At the optB86b-vdW level, RuIr (space group C2/m, no. 12) shows a volume of 14 Å³ per atom.
According to rVV10, GaAlTeSe2 (space group Cm, no. 8) has a highest zone-centre vibration of the computed cell of 312.7 cm⁻¹.
According to MACE-MPA-0 (machine-learned potential), Cr5Ti (space group C2/m, no. 12) (-1.6% biaxial strain in the (010) plane) has an energy relative to the unstrained cell of 5.540 meV/atom and a mean in-plane stress, positive in tension of -4.541 GPa.
According to r2SCAN, RhLi2O2F (space group P-3m1, no. 164) has a lattice constant a of 3.001 Å, a lattice constant c of 6.997 Å, a density of 5.106 g/cm³ and a mean distance to the nearest neighbour of 2.058 Å.